Computed values

Compound & Space group & Method & Result \\
\hline
Ca2Zn3Ga & Fmmm & DFT (r2SCAN) & mean Bader charge on calcium atoms 1.37 e; mean Bader charge on zinc atoms -0.62 e; mean Bader charge on gallium atoms -0.88 e \\
RhPd4Pt5 & P4/mmm & DFT (r2SCAN) & single-crystal elastic constant C11 361 GPa; single-crystal elastic constant C12 142 GPa; single-crystal elastic constant C13 188 GPa; single-crystal elastic constant C33 283 GPa; single-crystal elastic constant C44 85.9 GPa; single-crystal elastic constant C66 44.6 GPa \\
RbNaHfF6 & P-31c & DFT (r2SCAN) & me* 0.62 m0 \\
YFeGa4 & P2_1/m & DFT (r2SCAN) & average volume per atom 17.2 Å3/atom \\